The (001) surface plane of CaLa2Zn (space group Immm) (12.3 Å thin film) was studied in HSEsol+SOC, where its work function equals 2.57 eV.

The (11-20) surface plane of Ti4NiGaN2 (space group P-6m2) (5.9 Å thin film) was studied in DFT-LDA, where its work function equals 3.31 eV.